First-principles data

At the r²SCAN+rVV10 level, Ce-alloyed polar Pca2₁ ZrO2 with Ce on 12.5% of cation sites ((111) film, 0% biaxial strain, Zr28Ce4O64 SQS cell, single domain, axis 1 = long axis, axis 3 ∥ P (fluorite reference)) (remark: not checked against measurements) shows an e33 of -1.75 C/m², an e31 of -1.47 C/m², an e32 of -1.76 C/m², an e15 of -0.16 C/m² and an e24 of 0.74 C/m².
At the r²SCAN level, wurtzite Al0.67Sc0.33N with Y on 16.7% of the cation sites ((0001) film at -3% biaxial strain, one quasi-random Al24Sc16Y8N48 cell, single domain) (remark: not checked against measurements) shows an e33 of 1.90 C/m², an e31 of -0.79 C/m², an e15 of -0.49 C/m² and a thin-film piezoelectric stress constant e31,f (clamped) of -1.92 C/m².
At the LDA level, Ba-substituted polar orthorhombic ZrO2 with Ba on 3.12% of cation sites and 1.56% of the O sites vacant to compensate it ((001) film, +1% biaxial strain, Zr31BaO63 SQS cell, single domain, axis 1 = long axis, axis 3 ∥ P (fluorite reference)) (remark: not checked against measurements) shows an e33 of -2.03 C/m², an e31 of -1.59 C/m², an e32 of -1.95 C/m², an e15 of -0.29 C/m² and an e24 of 0.63 C/m².
At the GGA-PBEsol level, Lu-substituted polar orthorhombic Hf0.5Zr0.5O2 with Lu on 6.25% of cation sites and 1.56% of the O sites vacant to compensate it ((001) film, -2% biaxial strain, Hf15Zr15Lu2O63 SQS cell, single domain, axis 1 = long axis, axis 3 ∥ P (fluorite reference)) (remark: not checked against measurements) shows an e33 of -0.71 C/m², an e31 of -0.52 C/m², an e32 of -1.52 C/m², an e15 of 0.01 C/m² and an e24 of 0.84 C/m².
At the GGA-PBEsol level, o-HfO2 (Pca2₁, polar) with 3.12% of O sites vacant and uncompensated ((111) layer strained +2% along both in-plane axes, Hf32O62 cell, single ferroelectric domain, long axis labeled 1, polarized along axis 3 relative to the fluorite structure) (remark: not checked against measurements) shows an e33 of -1.54 C/m², an e31 of -2.08 C/m², an e32 of -1.53 C/m², an e15 of -0.34 C/m² and an e24 of 0.70 C/m².
At the HSE level, wurtzite ZnO with Ca on 41.7% of the cation sites (stress-free, one quasi-random Zn28Ca20O48 cell, single domain) (remark: not checked against measurements) shows an e33 of 1.98 C/m², an e31 of -0.57 C/m², an e15 of -0.33 C/m² and a thin-film piezoelectric stress constant e31,f (clamped) of -2.44 C/m².
At the LDA level, polar orthorhombic HfO2 containing Sn on 3.12% of cation sites and uncompensated V_O on 3.12% of O sites (zero stress, single Hf31SnO62 SQS, single domain, axis 1 ∥ long axis, axis 3 ∥ P (fluorite reference)) (remark: not checked against measurements) shows an e33 of -1.39 C/m², an e31 of -1.34 C/m², an e32 of -1.51 C/m², an e15 of -0.18 C/m² and an e24 of 0.63 C/m².
At the GGA-PBEsol level, polar orthorhombic (Pca21) HfO2 with Ca on 6.25% of the cation sites and compensating vacancies on 3.12% of the O sites ((111) film at +2% biaxial strain, one quasi-random Hf30Ca2O62 cell, single domain, axis 1 the long one and 3 along the polarization as counted from fluorite) (remark: not checked against measurements) shows an e33 of -1.00 C/m², an e31 of -1.65 C/m², an e32 of -1.61 C/m², an e15 of -0.21 C/m² and an e24 of 0.68 C/m².